DFT results

Task: estimate the HSE06 result for Na<sub>3</sub>BN<sub>2</sub> (P2<sub>1</sub>/c).
Answer: computed VBM–CBM gap 2.89 eV

Task: estimate the HSE06 result for NiS<sub>2</sub>O<sub>8</sub> (C2/m).
Answer: computed VBM–CBM gap 1.83 eV

Q: What does HSE06 give for Sc<sub>3</sub>NS<sub>2</sub> (Immm)?
A: The computed VBM–CBM gap is 0.00 eV.

Task: estimate the HSE06 result for Sn<sub>2</sub>Ba<sub>6</sub>N (P2<sub>1</sub>/c).
Answer: computed VBM–CBM gap 0.42 eV

Task: estimate the HSE06 result for CrVP<sub>2</sub>O<sub>8</sub>F<sub>2</sub> (P-1).
Answer: computed VBM–CBM gap 1.67 eV

Q: What does HSE06 give for CsCrH3 (P63/mmc)?
A: The computed VBM–CBM gap is 0.00 eV.

Q: What does HSE06 give for Pt<sub>3</sub>Pd (Cmmm)?
A: The computed VBM–CBM gap is 0.00 eV.

Task: estimate the HSE06 result for C<sub>34</sub>H<sub>28</sub>CaN<sub>2</sub>O<sub>8</sub>P<sub>2</sub> (C2).
Answer: computed VBM–CBM gap 3.66 eV

Task: estimate the HSE06 result for MgCrON (P4/mmm).
Answer: computed VBM–CBM gap 1.03 eV

Task: estimate the HSE06 result for RbK2Zn2F7 (I4/mmm).
Answer: computed VBM–CBM gap 6.66 eV

Q: What does r²SCAN+rVV10 give for MoK<sub>3</sub>S<sub>3</sub> (C2/m)?
A: The computed VBM–CBM gap is 1.23 eV.

Q: What does HSE06 give for SrBSe<sub>3</sub> (P2<sub>1</sub>/c)?
A: The computed VBM–CBM gap is 1.97 eV.

Q: What does HSE06 give for C<sub>9</sub>H<sub>20</sub>N<sub>2</sub>O<sub>4</sub> (P2<sub>1</sub>)?
A: The computed VBM–CBM gap is 6.75 eV.

Task: estimate the HSE06 result for Zn<sub>3</sub>NF<sub>3</sub> (Pm-3m).
Answer: computed VBM–CBM gap 2.95 eV

Task: estimate the HSE06 result for aluminate sodalite Al<sub>6</sub>Ca<sub>4</sub>O<sub>12</sub>S.
Answer: computed VBM–CBM gap 4.96 eV

Task: estimate the HSE06 result for BaAg2S2 (P-3m1).
Answer: computed VBM–CBM gap 1.97 eV